C2MgMnO6 (R-3) ((10-10)-plane biaxial strain: -1%) was studied in M08-SO, where its magnetic moment per atom equals 0.50 Bohr magnetons per atom.
Cu2S3TeV (Cm) was studied in r2SCAN+D3(BJ), where its atomic volume equals 21.8 Å³/atom.
Within DFT (PBEsol), NaPt2S3 (R-3m) (remark: doubtful) is found to have a static relative permittivity of 13.9.
Within PET-MAD-S 1.6 (machine-learned potential), Cd4STe3 (P3m1) is found to have an atomic volume of 32.6 Å³/atom.
Within DFT (r2SCAN), CaGeSe4Tl2 (I-42m) is found to have a heat of formation of -0.87 eV/atom.
Within DFT (PBEsol), Ca2IP (R-3m) (remark: without LO-TO splitting) is found to have a maximum zone-center phonon frequency (no LO-TO splitting) of 255 1/cm.
TiNbMoAl (P4mm) was studied in DFT (r2SCAN), where its a-axis lattice constant equals 3.267 Å, its unit-cell edge length c equals 6.145 Å, its calculated density equals 6.675 g/cm3, its nearest-neighbor distance averaged over all atoms equals 2.748 Å and its average distance between Nb and its 14 nearest neighbours equals 2.966 Å. When TiNbMoAl (bcc, Im-3m) is measured, the density is 6.5 g/cm³.
CaLaZn2 (Fm-3m) was studied in LDA (VWN) (remark: doubtful), where its mean Fermi speed equals 4.270 10⁵ m/s.
Cu2InN (R-3m) was studied in SevenNet-l3i5 (machine-learned potential), where its G_VRH equals 14.11 GPa, its VRH Young's modulus equals 40.41 GPa, its C11 equals 114.5 GPa, its C12 equals 93.15 GPa, its C13 equals 87.82 GPa and its C33 equals 120.1 GPa.
Ba2Li2Se5Zr (C2/m) was studied in PET-OMat-S (machine-learned potential), where its Debye characteristic temperature from elastic data equals 214.0 K.
AgCo4Nb (F-43m) was studied in DFT (r2SCAN) (remark: doubtful), where its lowest zone-center optical phonon frequency (negative if imaginary) equals -133.3 1/cm.
Within hybrid DFT (HSE06), SrPbTi2O6 (Pmm2) (on the lattice of CaPbTi2O6) is found to have a computed lowest direct bandgap of 4.288 eV.
Mg5S2Se2Te2Zn (P1) was studied in r2SCANh, where its atomic volume equals 26.3 Å³/atom.
Sr4ZnCdBi4 (Cm) was studied in r2SCAN+D3(BJ)-ATM+SOC, where its ΔE_mix vs. Cmc21 Sr2CdBi2 and Cmc21 Sr2ZnBi2 equals 2.457 meV per atom.
BaO6PdSe2 (C2/c) was studied in vdW-DF3-opt2, where its computed lowest direct bandgap equals 1.891 eV.
Within DFT (PBEsol), Cd2GeN4Sn (I-4) (remark: without LO-TO splitting) is found to have a maximum zone-center phonon frequency (no LO-TO splitting) of 710 1/cm.